compound  space group  case  theory  remark  result
stibnite Sb2S3  Pnma  Cr on Sb's site, on the 4c site with 5 S neighbours at a mean 2.70 Å, with the pure elements as reservoirs  HSE06  a hybrid suits this metal reservoir poorly; not checked against measurements  formation energy with the Fermi level at midgap -1.40 eV; ground-state defect charge for EF − EV = Eg/2 0.00 e; formation energy at the VBM for charge state 0 -1.40 eV; formation energy at the VBM for charge state -1 -0.32 eV; formation energy at the VBM for charge state -2 1.01 eV; formation energy at the VBM for charge state -3 2.84 eV
hexagonal La2O3  P-3m1  interstitial Si, with the pure elements as reservoirs  rev-vdW-DF2 with HSE06 band edges  a lower state may be missing; an unsure finite-size correction; not checked against measurements  formation energy with the Fermi level at midgap 0.65 eV
Ge4SeS3  P-1  Ir on Ge's site, an ordered alloy, on the 2i site with 2 S + 1 Se neighbours at a mean 2.48 Å, with the pure elements as reservoirs  HSE06  a hybrid suits this metal reservoir poorly; not checked against measurements  formation energy with the Fermi level at midgap 0.59 eV; ground-state defect charge for EF − EV = Eg/2 -1 e; formation energy at the VBM for charge state +1 -0.10 eV; formation energy at the VBM for charge state 0 0.62 eV; formation energy at the VBM for charge state -1 1.41 eV; formation energy at the VBM for charge state -2 2.63 eV
Zn4SeS3  P-43m  interstitial Pd, an ordered alloy, with the pure elements as reservoirs  r²SCAN with HSE06 band edges  a lower state may be missing; not checked against measurements  formation energy with the Fermi level at midgap 1.77 eV; ground-state defect charge for EF − EV = Eg/2 0.00 e